DFT results

* BiNbO6Sn2 (No. 146): evGW@r²SCAN calculated bandgap energy 3.5 eV
* AlBN2 (No. 25), P = 8 GPa: revTPSS electron effective mass m* 0.55 mₑ
* TiZr6Bi (P-3): MACE-MPA-0 (machine-learned potential) bulk modulus B 72 GPa
* Ag6Si2Sr (No. 123): PBEsol bulk modulus B 96 GPa
* Ga2AsPO6 (R3m): PBEsol electron effective mass m* 0.39 mₑ
* Be3Pb3S2Se4 (No. 8), ε_[010] = +0.75%, uniaxial: HSE06 threshold energy for strong absorption (10 per micrometer) 2.525 eV, 193 nm refractive index 1.988, Im(ñ) at 193 nm 2.042
* Co2La2NiPt (No. 44): PBEsol volume per atom 19 Å³/atom
* MoNbS4 (No. 187): LDA electronic density of states near the Fermi level (within about 0.2 eV) 0.442 states/eV per atom
* BaCd5Mg5Sr (No. 47): r²SCAN volume per atom 26 Å³/atom
* Al3Co4GaHg4Rh4 (No. 215): r²SCAN electron spin polarization in an energy window around EF -25.99 %, largest single-site spin moment (m_max) 1.565 Bohr magnetons
* CdCl12Cs4Sc2 (No. 166): HSE06 a 7.409 Å, lattice parameter c 36.95 Å, ρ_calc 3.288 g cm⁻³, mean nearest-neighbour (NN) spacing 2.747 Å, shortest bond length from Cs to its first coordination sphere 3.561 Å, distance from Cs to its farthest first-shell neighbor 3.974 Å
* TiMnCoPt (Pmmm): PBEsol net magnetization 0.9 Bohr magnetons per atom